DFT results

PBEsol+DMFT predicts that Fe4Ni5 in I4/mmm has a largest lasting magnetic moment of any d shell in the paramagnetic regime of 2.288 μB and a largest instantaneous d-shell moment m_inst of 2.617 μB.
PBEsol+DMFT gives tetragonal ordered Mo0.25W0.75S3 in P4 a largest lasting magnetic moment of any d shell in the paramagnetic regime of 0.010 μB and a largest instantaneous d-shell moment m_inst of 1.653 μB.
PBEsol+DMFT gives CuAl2-type FeGe2 (+2.4% equibiaxial strain in (110)) a largest lasting magnetic moment of any d shell in the paramagnetic regime of 1.003 μB, a largest instantaneous d-shell moment m_inst of 1.947 μB and a quasi-particle mass in units of the bare band mass of 2.690.
PBEsol+DMFT predicts that tetragonal RhPdY2 in P4/mmm has a largest lasting magnetic moment of any d shell in the paramagnetic regime of 0.066 μB, a largest instantaneous d-shell moment m_inst of 1.194 μB and a quasi-particle mass in units of the bare band mass of 1.054.
PBEsol+DMFT predicts that tetragonal Ru2BaGeAs in I4mm has a largest lasting magnetic moment of any d shell in the paramagnetic regime of 0.071 μB, a largest instantaneous d-shell moment m_inst of 1.449 μB and a quasi-particle mass in units of the bare band mass of 1.128.
PBEsol+DMFT gives tetragonal AuCoP in P4/nmm a largest lasting magnetic moment of any d shell in the paramagnetic regime of 0.140 μB, a largest instantaneous d-shell moment m_inst of 1.363 μB and a quasi-particle mass in units of the bare band mass of 1.206.
PBEsol+DMFT predicts that orthorhombic Zn2Ni4ScYSr2 in C222 (in the unit cell of Sr2YScPt4Zn2) has a largest lasting magnetic moment of any d shell in the paramagnetic regime of 0.049 μB, a largest instantaneous d-shell moment m_inst of 0.946 μB and a quasi-particle mass in units of the bare band mass of 1.161.
PBEsol+DMFT predicts that rhombohedral NbLiSO6 in R3 has a largest lasting magnetic moment of any d shell in the paramagnetic regime of 0.065 μB and a largest instantaneous d-shell moment m_inst of 1.418 μB.
PBEsol+DMFT gives MgTiGa2 in P4/mmm (-0.8% uniaxial strain along [001]) a largest lasting magnetic moment of any d shell in the paramagnetic regime of 0.217 μB, a largest instantaneous d-shell moment m_inst of 1.689 μB and a quasi-particle mass in units of the bare band mass of 1.257.
PBEsol+DMFT predicts that trigonal Ti6O in P-31m (+2% equibiaxial strain in (11-20)) has a largest lasting magnetic moment of any d shell in the paramagnetic regime of 0.149 μB, a largest instantaneous d-shell moment m_inst of 1.655 μB and a quasi-particle mass in units of the bare band mass of 1.260.
PBEsol+DMFT gives tetragonal Co4Fe3Ge in P4/mmm (under 4 GPa) a largest lasting magnetic moment of any d shell in the paramagnetic regime of 2.516 μB and a largest instantaneous d-shell moment m_inst of 2.741 μB.
PBEsol+DMFT predicts that ferroelectric NbLiO3 in R3c has a largest lasting magnetic moment of any d shell in the paramagnetic regime of 0.048 μB and a largest instantaneous d-shell moment m_inst of 1.359 μB.
PBEsol+DMFT gives hexagonal GaCuMn in P6_3/mmc (+0.8% equibiaxial strain in (11-20)) a largest lasting magnetic moment of any d shell in the paramagnetic regime of 3.317 μB and a largest instantaneous d-shell moment m_inst of 3.512 μB.
PBEsol+DMFT gives AuCd-type PtNb a largest lasting magnetic moment of any d shell in the paramagnetic regime of 0.145 μB, a largest instantaneous d-shell moment m_inst of 1.743 μB and a quasi-particle mass in units of the bare band mass of 1.124.
PBEsol+DMFT predicts that hexagonal Ga3Fe2Ti3 in P-62m has a largest lasting magnetic moment of any d shell in the paramagnetic regime of 0.265 μB, a largest instantaneous d-shell moment m_inst of 1.747 μB and a quasi-particle mass in units of the bare band mass of 1.253.
PBEsol+DMFT predicts that HfIrPtNi in Pmmm (on the lattice of TiIrPtNi) has a largest lasting magnetic moment of any d shell in the paramagnetic regime of 0.181 μB, a largest instantaneous d-shell moment m_inst of 1.040 μB and a quasi-particle mass in units of the bare band mass of 1.322.
PBEsol+DMFT predicts that tetragonal Al4Cu2Fe in I4/mmm has a largest lasting magnetic moment of any d shell in the paramagnetic regime of 0.491 μB, a largest instantaneous d-shell moment m_inst of 1.655 μB and a quasi-particle mass in units of the bare band mass of 1.409.
PBEsol+DMFT gives tetragonal Fe4TiS4 in I4/m a largest lasting magnetic moment of any d shell in the paramagnetic regime of 2.456 μB and a largest instantaneous d-shell moment m_inst of 2.723 μB.
PBEsol+DMFT gives orthorhombic WNb2CN2 in Amm2 a largest lasting magnetic moment of any d shell in the paramagnetic regime of 0.090 μB, a largest instantaneous d-shell moment m_inst of 1.631 μB and a quasi-particle mass in units of the bare band mass of 1.054.
PBEsol+DMFT gives monoclinic VMgO2 in C2/m a largest lasting magnetic moment of any d shell in the paramagnetic regime of 2.884 μB and a largest instantaneous d-shell moment m_inst of 2.963 μB.
PBEsol+DMFT predicts that tetragonal PtRu in I4_1/amd has a largest lasting magnetic moment of any d shell in the paramagnetic regime of 0.169 μB, a largest instantaneous d-shell moment m_inst of 1.607 μB and a quasi-particle mass in units of the bare band mass of 1.159.
PBEsol+DMFT predicts that cubic PdFe3O in Pm-3m (in the unit cell of Fe3PdN) has a largest lasting magnetic moment of any d shell in the paramagnetic regime of 2.330 μB and a largest instantaneous d-shell moment m_inst of 2.649 μB.
PBEsol+DMFT predicts that hexagonal NbLiO2 in P6_3/mmc has a largest lasting magnetic moment of any d shell in the paramagnetic regime of 0.017 μB and a largest instantaneous d-shell moment m_inst of 1.511 μB.
PBEsol+DMFT predicts that MnIr3 in P4/mmm (+2.25% biaxial strain in the (110) plane) (remark: not the ground state) has a largest lasting magnetic moment of any d shell in the paramagnetic regime of 2.002 μB and a largest instantaneous d-shell moment m_inst of 2.760 μB.
PBEsol+DMFT gives NbAl in Cmmm a largest lasting magnetic moment of any d shell in the paramagnetic regime of 0.057 μB, a largest instantaneous d-shell moment m_inst of 1.720 μB and a quasi-particle mass in units of the bare band mass of 1.096.
PBEsol+DMFT gives tetragonal W5NbTa2 in P-4m2 a largest lasting magnetic moment of any d shell in the paramagnetic regime of 0.057 μB, a largest instantaneous d-shell moment m_inst of 1.707 μB and a quasi-particle mass in units of the bare band mass of 1.013.
PBEsol+DMFT gives rhombohedral NiIr2Ba in R3m a largest lasting magnetic moment of any d shell in the paramagnetic regime of 0.172 μB, a largest instantaneous d-shell moment m_inst of 1.028 μB and a quasi-particle mass in units of the bare band mass of 1.196.
PBEsol+DMFT gives rhombohedral MnCaF6 in R-3 (+0.5% equibiaxial strain in (0001)) a largest lasting magnetic moment of any d shell in the paramagnetic regime of 2.942 μB and a largest instantaneous d-shell moment m_inst of 3.092 μB.
PBEsol+DMFT predicts that trigonal Al10NbW in P312 has a largest lasting magnetic moment of any d shell in the paramagnetic regime of 0.163 μB, a largest instantaneous d-shell moment m_inst of 1.752 μB and a quasi-particle mass in units of the bare band mass of 1.041.
PBEsol+DMFT gives cubic RhPS in P2_13 a largest lasting magnetic moment of any d shell in the paramagnetic regime of 0.000 μB and a largest instantaneous d-shell moment m_inst of 1.177 μB.
PBEsol+DMFT gives tetragonal TaFeO4 in I-4m2 (-2.4% equibiaxial strain in (001)) a largest lasting magnetic moment of any d shell in the paramagnetic regime of 4.702 μB and a largest instantaneous d-shell moment m_inst of 4.730 μB.
PBEsol+DMFT predicts that CoIn4 in I4/mmm has a largest lasting magnetic moment of any d shell in the paramagnetic regime of 0.363 μB, a largest instantaneous d-shell moment m_inst of 1.402 μB and a quasi-particle mass in units of the bare band mass of 1.367.